GGA-PBEsol gives Ag substituting for Zn (site 3 of 3) in Mg2Zn3O5 in Cm (1 in 9) (remark: doubtful: it relaxed to a cell whose proportions differ from the given one's by over 8%) a total magnetization of the cell of 0.750 μB and a largest local magnetic moment (spin contribution) of 0.206 μB.